First-principles data

tin monoarsenide (space group P63/mmc) / r²SCAN (remark: doubtful: two programs disagree under PBEsol) / volume: 28.7 Å³/atom
BaPdInAl (space group R3m) / r²SCAN / volume: 27.3 Å³/atom